Calculated properties

m-HfO2, H interstitial paired with the H interstitial (H(i)–H(i)), charge +1, spin 1/2, about C1 symmetry, nucleus: O with 4 Hf at 2.12 to 2.28 Å, 2.13 Å from the atom with the most spin by r2SCAN on HSE06 geometries (remark: this charge is never the stable one) → ¹⁷O quadrupolar coupling constant CQ -0.38 MHz, N↑ − N↓ in the atom's Voronoi cell 0.080 electrons
monoclinic ZrO2 (P2_1/c, #14), N-on-O substitution paired with the H interstitial (N(O)–H(i)), charge -1, spin 1/2, on the O site with 3 Zr at a mean 2.09 Å, about C1 symmetry, nucleus: O with 4 Zr at 2.14 to 2.28 Å, 2.21 Å from the atom with the most spin by r2SCAN on HSE06 geometries (remark: this charge is never the stable one) → ¹⁷O quadrupolar coupling constant CQ -0.38 MHz, N↑ − N↓ in the atom's Voronoi cell 0.059 electrons
bixbyite In2O3, interstitial O (O(i)), charge -1, spin 1/2, about C1 symmetry, nucleus: O with 4 In at 2.10 to 2.42 Å and 1 O at 2.23 Å, 2.23 Å from the atom with the most spin by r2SCAN on HSE06 geometries (remark: this charge is never the stable one) → ¹⁷O quadrupolar coupling constant CQ -3.61 MHz, N↑ − N↓ in the atom's Voronoi cell 0.268 electrons
InGaZnO4 (P2/m), Tc on Ga's site, Ga and Zn ordered in rows, charge +3, spin 1/2, about Cs symmetry, nucleus: O with 1 Tc at 1.76 Å, 1 Ga at 2.09 Å and 1 Zn at 2.23 Å, 1.76 Å from the atom with the most spin, mean of 2 alike by r2SCAN on HSE06 geometries → ¹⁷O quadrupolar coupling constant CQ -3.06 MHz, N↑ − N↓ in the atom's Voronoi cell 0.020 electrons